Computed values

zinc blende CdS
functional: DFT (PBE)
hole effective mass mh* harmonically averaged over directions: 0.288 m_0
experiment: CdS (phase not stated): hole mass = 0.8 m_e (weighted average)

Ruddlesden-Popper Sr2TiO4 (space group I4/mmm), -3% biaxial strain in the (001) plane, other dimensions held
functional: r2SCAN meta-GGA
hole effective mass mh* harmonically averaged over directions: 1.407 m_0
E(ε) − E(0): 29.49 meV atom⁻¹
half-trace of the in-plane stress tensor (compression negative): -12.13 GPa

CaCN2 (space group R-3m), -0.8% biaxial strain in the (0001) plane
functional: r2SCAN meta-GGA
hole effective mass mh* harmonically averaged over directions: 0.860 m_0
E(ε) − E(0): 0.746 meV atom⁻¹
half-trace of the in-plane stress tensor (compression negative): -0.965 GPa

B2PSb (space group P-4m2)
functional: PBEsol+D3(BJ)
hole effective mass mh* harmonically averaged over directions: 0.239 m_0

layered α-AlLiO2, (11-20) plane strained biaxially by +1.6%
functional: DFT (PBEsol)
remark: doubtful
hole effective mass mh* harmonically averaged over directions: 1.702 m_0

zinc-blende GaP (space group F-43m), at 2 GPa
functional: DFT (PBE)
hole effective mass mh* harmonically averaged over directions: 0.201 m_0
experiment: GaP (cubic, F-43m) at ambient pressure: hole mass = 0.6 m_e

N3Na (space group R-3m), initial structure: R-3m
functional: DFT (PBEsol)
hole effective mass mh* harmonically averaged over directions: 2.232 m_0
elastic tensor component C11: 34.61 GPa
elastic tensor component C12: 12.62 GPa
elastic tensor component C13: 20.30 GPa
elastic tensor component C33: 94.36 GPa

antifluorite Rb2S (space group Fm-3m), +0.8% biaxial strain in the (001) plane
functional: MS2
remark: doubtful
hole effective mass mh* harmonically averaged over directions: 3.439 m_0

CLi2N2 (space group I4/mmm), +3% (001) biaxial strain, out-of-plane dimension fixed
functional: r2SCAN meta-GGA
hole effective mass mh* harmonically averaged over directions: 1.185 m_0
E(ε) − E(0): 5.139 meV atom⁻¹
half-trace of the in-plane stress tensor (compression negative): 2.565 GPa

cadmoselite (CdSe), (0001) plane strained biaxially by -3%
functional: DFT (PBEsol)
hole effective mass mh* harmonically averaged over directions: 0.138 m_0
E(ε) − E(0): 13.79 meV atom⁻¹
half-trace of the in-plane stress tensor (compression negative): -2.593 GPa
experiment: unstrained CdSe (P63mc): hole mass = 0.6 m_e (density-of-states)

tetragonal rutile O2Sn, (001) plane strained biaxially by -1%
functional: DFT (PBE)
hole effective mass mh* harmonically averaged over directions: 1.468 m_0

BeS2Zn (space group P-4m2), -3.6% axial strain along [100] at fixed cross-section
functional: DFT-LDA
hole effective mass mh* harmonically averaged over directions: 0.423 m_0
E(ε) − E(0): 11.90 meV atom⁻¹
axial stress under uniaxial loading (tensile positive): -6.552 GPa

3C-CSi (space group F-43m), at a pressure of 6 GPa
functional: DFT (PBE)
hole effective mass mh* harmonically averaged over directions: 0.500 m_0
experiment: CSi (3C, F-43m) at ambient pressure: hole mass = 0.45 m_e

cubic BaF2, +1.5% axial strain in the [110] direction
functional: MS2
remark: doubtful
hole effective mass mh* harmonically averaged over directions: 4.071 m_0

BGaNP (space group P3m1), (0001) plane strained biaxially by +2.4%
functional: DFT (PBE)
hole effective mass mh* harmonically averaged over directions: 0.363 m_0
E(ε) − E(0): 16.13 meV atom⁻¹
half-trace of the in-plane stress tensor (compression negative): 8.463 GPa

GaN2Sc (space group P3m1), (0001) plane strained biaxially by +1%
functional: r2SCAN meta-GGA
remark: doubtful
hole effective mass mh* harmonically averaged over directions: 1.487 m_0

alpha-rhombohedral B, (0001) plane strained biaxially by -2%
functional: r2SCAN+rVV10
hole effective mass mh* harmonically averaged over directions: 0.250 m_0
E(ε) − E(0): 11.19 meV atom⁻¹
half-trace of the in-plane stress tensor (compression negative): -12.73 GPa
experiment: unstrained B (β-rhombohedral, R-3m): hole mass = 1.8 m_e

InYNAs (space group P3m1)
functional: DFT (PBEsol)
hole effective mass mh* harmonically averaged over directions: 0.194 m_0

Cl3CsZn (space group Pm-3m)
functional: DFT (PBEsol)
remark: doubtful
hole effective mass mh* harmonically averaged over directions: 1.211 m_0

Cd4STe3 (space group Cm)
functional: PBE+D3
hole effective mass mh* harmonically averaged over directions: 0.182 m_0

NaCl-type CsH
functional: DFT (PBEsol)
hole effective mass mh* harmonically averaged over directions: 0.615 m_0
GH: 7.52 GPa
E_VRH: 18.11 GPa
elastic tensor component C11: 26.45 GPa
elastic tensor component C12: 2.09 GPa
elastic tensor component C44: 5.39 GPa

AlGaInP3 (space group P3m1)
functional: RPBE
hole effective mass mh* harmonically averaged over directions: 0.264 m_0

BrCa2P (space group R-3m)
functional: WC
hole effective mass mh* harmonically averaged over directions: 0.669 m_0

B3InN4 (space group P-43m), (001) plane strained biaxially by +1.5%
functional: DFT (PBEsol)
hole effective mass mh* harmonically averaged over directions: 1.068 m_0
GH: 144.3 GPa
E_VRH: 365.1 GPa
E(ε) − E(0): 5.098 meV atom⁻¹
half-trace of the in-plane stress tensor (compression negative): 7.028 GPa

Al2GaN3 (space group I4/mmm), (100) plane strained biaxially by -0.75%
functional: DFT (PBE)
remark: doubtful
hole effective mass mh* harmonically averaged over directions: 0.743 m_0

Al2MgO4 spinel (space group Fd-3m), -2% axial strain in the [001] direction
functional: DFT (PBEsol)
remark: doubtful
hole effective mass mh* harmonically averaged over directions: 3.731 m_0

B1 CaS, at a pressure of 4 GPa
functional: r2SCAN meta-GGA
hole effective mass mh* harmonically averaged over directions: 0.488 m_0

wurtzite MgSe, (0001) plane strained biaxially by -1%
functional: DFT (PBEsol)
hole effective mass mh* harmonically averaged over directions: 0.540 m_0
E(ε) − E(0): 1.259 meV atom⁻¹
half-trace of the in-plane stress tensor (compression negative): -0.753 GPa

w-BN (space group P63mc), +1.6% biaxial strain in the (11-20) plane, other dimensions held
functional: DFT (PBE)
hole effective mass mh* harmonically averaged over directions: 0.687 m_0

elpasolite Cs2NaYBr6 (space group Fm-3m)
functional: DFT (PBE)
remark: doubtful
hole effective mass mh* harmonically averaged over directions: 1.398 m_0

C2SiTi (space group P-4m2)
functional: DFT (PBEsol)
remark: doubtful: the gap is so narrow that the bands may be inverted
hole effective mass mh* harmonically averaged over directions: 0.745 m_0

GaAl2PSb2 (space group Cm)
functional: DFT-LDA
hole effective mass mh* harmonically averaged over directions: 0.180 m_0